DFT results

Compound	Symmetry	Case	Functional	Theoretical electronic band gap [eV]	measured
cubic MgCd3O4	P-43m	-	r2SCAN0	2.81	-
Ga3P2As	I-4m2	(100) surface, 7.7 Å film	LDA	0.92	-
Al2Se3	Cc	-	PBE0@PBE	3.59	band gap = 3.1 eV (α, monoclinic)
orthorhombic Ge5Si	Imm2	-	PBE0@PBE	1.30	-